crystal & symmetry & method & spectral position of the reflectivity minimum [nm] & reflectivity at the dip [%] \\
\hline
Al4 Si3 Sr2 Zn1 & #115 & r²SCAN & 660 & 54 \\